DFT results

SbSeCl [Cm] by rVV10 -> configurational energy (P21/m ordering taken as zero) -4.626 meV atom⁻¹